| Crystal | System | Method | Remark | Effective CN of Nb | Average bond length l$_{av}$ of Nb [Å] | Effective CN of Hf | Average bond length l$_{av}$ of Hf [Å] | Effective CN of Zr | Average bond length l$_{av}$ of Zr [Å] |
|---|---|---|---|---|---|---|---|---|---|
| strontium and niobium co-doped tetragonal-phase Hf$_{0.5}$Zr$_{0.5}$O$_{2}$ (P42/nmc), at 6.25% and 12.5% of cation sites, respectively | stress-free, one quasi-random Hf13Zr13Nb4Sr2O64 cell | r²SCAN+rVV10 | the tetragonal cell is distorted, and is tetragonal only on average | 5.3 | 1.965 | 6.3 | 2.123 | 6.1 | 2.132 |